DFT (r2SCAN) run on monoclinic ZrO2 (P21/c), Mo on Zr's site, net spin 2 μB at charge 0 and 3 μB at charge -1 finished: mass-weighted displacement ΔQ between the charge states (0/-1) = 2.90 amu^½ Å, largest displacement of an atom between the charge states (0/-1) = 0.31 Å
RPBE run on tetragonal Al3Nb (I4/mmm, tetragonal), paired Al and Nb vacancies, Al3Ti-type structure (remark: not checked against measurements) finished: binding energy (positive if they attract) (Al vacancy and Nb vacancy) = 0.23 eV
scalar-relativistic r²SCAN run on isolated neutral C–Bi atom pair, lowest electronic state found, interaction energy divided by the bare nuclear Coulomb repulsion (remark: not checked against measurements; lacks spin-orbit coupling, which matters here) finished: screening function (0.8 Å apart) = 0.0190, screening function (0.9 Å apart) = 0.0134, screening function (1 Å apart) = 0.00942, screening function (1.1 Å apart) = 0.00651, screening function (1.2 Å apart) = 0.00434, screening function (1.3 Å apart) = 0.00270
hybrid DFT (HSE06) run on polar orthorhombic Hf0.5Zr0.5O2 whose cation sites are 3.12% La and 3.12% Al, with 1.56% of the O sites vacant to compensate, zero stress, one Hf15Zr15LaAlO63 special quasirandom structure (SQS) (remark: not checked against measurements) finished: Hill bulk modulus = 196 GPa, Hill shear modulus = 105 GPa
DD-PBE0 on HSE06 geometries run on β-Si3N4 (P6_3/m, hexagonal), manganese-for-silicon substitution (Mn_{Si}), charge +1, spin 1, about Cs symmetry, nucleus: Si with 4 N at 1.72 to 1.78 Å, 3.02 Å from the atom with the most spin (remark: the isotropic part lacks core polarization) finished: isotropic ²⁹Si hyperfine coupling a = -8.40 MHz, axial ²⁹Si hyperfine coupling b (A∥ = a + 2b) = -0.99 MHz
r²SCAN-D4//rev-vdW-DF2 run on solid Sn(iPr-amd)2, orthorhombic molecular crystal in Pbca with 8 formula units in the unit cell (remark: the same calculation in rev-vdW-DF2 missed its lab check on differences between like compounds) finished: static sublimation energy (no vibrations) = 112.9 kJ/mol, sublimation enthalpy at 298 K = 108.8 kJ/mol, D4 dispersion part of the static sublimation energy = 77.1 kJ/mol
DFT-PBEsol run on a single W adatom at a B step (with a triangular microfacet) of Pt(111) (remark: the same calculation in r2SCAN+rVV10 missed its lab check on barriers; the adatom is metastable, as it's lower once it enters or rearranges the surface) finished: hopping barrier on the upper terrace = 0.314 eV, hopping barrier along the step's foot = 0.676 eV, barrier for descending the step by a hop, from its upper edge = 1.352 eV, Ehrlich-Schwoebel barrier by a hop (descent saddle less terrace saddle) = 1.038 eV, barrier for descending the step by exchange, from its upper edge = 0.241 eV, Ehrlich-Schwoebel barrier by exchange (descent saddle less terrace saddle) = -0.073 eV
harmonic transition-state theory on RPBE//rev-vdW-DF2 run on the reaction Cu(dmap)2* → Cu(CH3N(CH3)CH2C(CH3)O)(dmap)* + H* on Al-terminated θ-CuAl2(001) precovered with 5.5 CH3 per nm², 1.83 nm² cell, dmap: 1-dimethylamino-2-propoxide (remark: the surface itself rearranges; the layer rearranges into a higher form than its reference, and a lower one may exist; may be too fast, as any rise to the separated fragments isn't counted) finished: log10 of the forward rate constant in s⁻¹ (200 °C) = -6.3, log10 of the forward rate constant in s⁻¹ (300 °C) = -2.9, log10 of the forward rate constant in s⁻¹ (400 °C) = -0.5, log10 of the reaction probability per collision from the gas (300 °C, if the layer doesn't block it) = -18.3
PBE0-D3(BJ)/SMD//B3LYP-D4 run on H3PO4-promoted hydrolytic cleavage of the Si–O bond of Si(OSiH3)2(NH2)-OSiH3 (a cluster representing silicon oxynitride) in water, extra explicit waters: 3, etchant: 1 M, mechanism: associative (remark: this method missed its lab check) finished: Gibbs energy barrier at 25 °C (largest rise from the reactants or any minimum reached first) = 33.3 kJ/mol, log10 of the Eyring rate per bond in s⁻¹ (25 °C, 1 mol/L of etchant) = 7.0
transition-state theory on ωB97M-V//r²SCAN+rVV10 run on a-SiO2 (4.1 OH/nm²), reaction O-[C3H9Si]* + Hf(MeCp)2Me(OMe) → O-Hf(MeCp)2(OMe)* + [C3H9Si]Me (Hf(MeCp)2Me(OMe) = methoxo(methyl)bis(methylcyclopentadienyl)hafnium) at a full inhibitor layer of (dimethylamino)trimethylsilane (bound by SiMe3(NMe2) + H* → SiC3H9* + C2H7N; 2.8 per nm²), cell footprint 1.45 nm², gas pressure set to 10 Pa (remark: not checked against measurements; from a constrained structure, not a true saddle; one patch of a glass that a learned potential made; the final products' energy is unknown; the slab has a lower form; with estimated vibrations) finished: log10 of the net rate per site in s⁻¹, ignoring competing reactions (150 °C) = -37.5, log10 of the net rate per site in s⁻¹, ignoring competing reactions (250 °C) = -31.1, log10 of the net rate per site in s⁻¹, ignoring competing reactions (350 °C) = -26.7
B3LYP-D4/C-PCM with no outer waters run on aqueous-phase [Al(HSO4)(H2O)5]2+, octahedral, singlet, ligand bound by 1 sulfuryl O, protonated at sulfuryl O; ligand, in any protonation state: sulfate finished: bond length from Al to the ligand's sulfuryl O = 1.873 Å, shortest bond length from Al to water = 1.896 Å, longest bond length from Al to water = 1.945 Å
B2GP-PLYP-D3(BJ)//ωB97X-D3(BJ) run on gas-phase dissociative electron attachment e⁻ + AlCl2(dmp) → AlCl(dmp)⁻ + Cl, dmp: 3-dimethylaminopropyl (remark: not checked against measurements) finished: thermochemical threshold energy at 0 K = 4.76 eV
r²SCAN molecular dynamics run on pristine Cu(111), one impact of a neutral 5 eV H atom, incident along the normal, on a line that passes 0.71 Å from Cu at the top and 1.90 Å from Cu at the top, slab at 0 K (remark: not checked against measurements; one trajectory, not a mean; leaves out the loss to the electrons, which may be larger) finished: number of the slab's bonds left broken = 0.00
HSE06-D3(BJ)//r²SCAN+rVV10 run on a-HfO2 (6.7 OH/nm²), reaction Hf(NMe2)4 → HfC8H24N4(H)* (in which the surface's O-H bond parts, with what it took from the surface in brackets; Hf(NMe2)4 = tetrakis(dimethylamido)hafnium) at a full inhibitor layer of 3-hexyne (bound by hexyne + H* → C6H11*; 2.5 per nm²), simulation cell cross-section 1.19 nm² (remark: not checked against measurements; one patch of a glass that a learned potential made) finished: transition-state energy (relative to the separated reactants) = 0.43 eV, activation barrier (from the adsorbed state) = 1.21 eV, shift of the transition-state energy by the inhibitor (inhibited less uninhibited surface, each at its best site) = 2.90 eV
HSE06 on r²SCAN geometries run on amorphous InGaZnO4 (a-InGaZnO4), Zn atom (neighbours O at 1.92 and 2.00 Å; H at 1.62 and 1.67 Å; nearest metal Ga at 3.01 Å; 1.62 Å from the defect) at an O vacancy holding two H (charge +1; as two H on metals; the missing O was bonded to 1 Ga and 2 Zn; nearest metals Zn at 1.7 Å, Zn at 2.6 Å, Ga at 3.5 Å, Zn at 3.5 Å and Zn at 3.5 Å) (remark: a learned potential made the glass; the isotropic part lacks core polarization; this form is never the stable one in HSE06) finished: isotropic ⁶⁷Zn hyperfine coupling = -86.0 MHz, principal ⁶⁷Zn hyperfine value (smallest in size) = -61.0 MHz, principal ⁶⁷Zn hyperfine value (middle in size) = -93.0 MHz, principal ⁶⁷Zn hyperfine value (largest in size) = -105 MHz
PBEsol ΔSCF on r²SCAN+rVV10 geometries run on Ru(0001)-(2×2) with 0.25 ML of O in hcp sites, surface O atom (bonded to 2 Ru, and to C of the adsorbate; 0.5 Å above the adsorbate-free surface's top heavy atom) beside intact adsorbed hexafluorobutadiene, adsorbed at a surface density of 0.99 × 10¹⁴ per cm² (remark: its lab check passed, but had no case like this; at best metastable, as a reacted form is lower; a bond of the surface opens) finished: core-level O 1s binding energy (from the Fermi level, calibrated to one measured line) = 531.37 eV
DFT (r2SCAN) run on rhombohedral LaAlO3 (R-3c), Au on Al's site (remark: this charge state isn't settled) finished: distance from the Au atom to its nearest neighbour, O (charge -2) = 1.97 Å, displacement of the Au atom from the lattice site (charge -2) = 0.87 Å
transition-state theory on rev-vdW-DF2//r²SCAN+rVV10 run on a-Al2O3 (7.2 OH/nm²), reaction [C2H3O2]* + Mo(C6H6)2 → [C2H3O2]Mo(C6H6)* + C6H6 at a full inhibitor layer of acetic acid (bound by AcOH + OH* → C2H3O2* + H2O; 5.4 per nm²), less one molecule per cell,, cell footprint 1.11 nm², gas pressure set to 10 Pa (remark: not checked against measurements; a lower path may exist; a structure isn't fully relaxed; from a constrained structure, not a true saddle; one patch of a glass that a learned potential made; the constraint may raise the top; the reference layer relaxed to a lower form; the slab has a lower form; the true top may be higher; with estimated vibrations) finished: log10 of the net rate per site in s⁻¹, ignoring competing reactions (150 °C) = -22.3, log10 of the net rate per site in s⁻¹, ignoring competing reactions (250 °C) = -18.2, log10 of the net rate per site in s⁻¹, ignoring competing reactions (350 °C) = -15.4
RPBE on r²SCAN+rVV10 geometries run on lone tungsten atom on a free-standing one-layer 1H-WSe2 membrane with a top-side Se vacancy dimer (remark: not checked against measurements; from below, a trap on the path costs more to leave; leaving the opening costs more) finished: barrier to pass through the sheet from where it lands (from above) = 1.90 eV, barrier to pass through the sheet from where it lands (from below) = 0.35 eV
HSE06 (relaxed in HSE06) run on two H sitting in one O vacancy of amorphous Ga-Zn oxide having Ga:Zn = 1:2 (remark: a learned potential made the glass; not checked against measurements; the RPA puts such levels lower in energy) finished: standard deviation over sites of the transition level (+2/0) = 0.31 eV, standard deviation over sites of the transition level (+2/0, after any downhill hop at each charge) = 0.28 eV
HSE06 on r²SCAN+rVV10 geometries run on Al-substituted m-phase HfO2 (P21/c) with an Al cation fraction of 6.25% and a compensating O-vacancy fraction of 1.56%, epitaxially strained to the (111) plane of the polar phase at 0% biaxial strain, in its own lowest-energy orientation, single Hf30Al2O63 SQS (remark: not checked against measurements; the monoclinic phase is strongly distorted) finished: energy relative to the polar Pca21 film = -14.8 meV per formula unit
r²SCAN+rVV10 run on monoclinic (P21/c) HfO2 with Cd on 6.25% of the cation sites and compensating vacancies on 3.12% of the O sites, stress-free, one quasi-random Hf30Cd2O62 cell finished: mean Born effective charge of Cd = 2.44 e, mean Born effective charge of Hf = 5.09 e, mean Born effective charge of O = -2.54 e
transition-state theory on r²SCAN-D4//PBE0-D3(BJ) run on gas-phase reaction NbMe5 + NH3 → NbMe4(NH2) + CH4 (remark: not checked against measurements; the barrier from the reactants' complex may be much higher) finished: log10 of the rate per molecule in s⁻¹ under 100 Pa of the co-reactant (200 °C) = -2.4, log10 of the rate per molecule in s⁻¹ under 100 Pa of the co-reactant (300 °C) = -1.6, log10 of the rate per molecule in s⁻¹ under 100 Pa of the co-reactant (400 °C) = -1.0
rev-vdW-DF2 run on substitutional C at the Co site 4.3 Å below the Co/Si-terminated CoSi(100) surface, relaxed C position: off-site (remark: this method missed its lab check on pure metals; the clean slab may be magnetic; run without spin, though it may be magnetic) finished: substitution energy (C taken from gaseous CH4 minus 2 H2, Co returned to ferromagnetic solid Co) = 5.44 eV